{"formula": "tetragonal Ga7 Pt2 Sc1", "sg": "#139", "case": "biaxial ε_∥ = -1.2%, (110) plane", "xc": "DFT (r2SCAN)", "remark": "doubtful", "energy relative to the unstrained cell [meV/atom]": 2.491}
{"formula": "monoclinic F8 Hf1 In2", "sg": "#12", "xc": "MGGAC", "remark": "doubtful", "mean electron effective mass [electron masses]": 0.94}
{"formula": "hexagonal Se8 Ta3 W1", "sg": "#187", "xc": "mBEEF", "density of states within about 0.4 eV of the Fermi level [states/eV per atom]": 0.506}
{"formula": "orthorhombic Au2 Mo1", "sg": "#71", "xc": "WC", "remark": "doubtful: it includes the strain energy of another functional's geometry", "formation energy [eV per atom]": 0.33}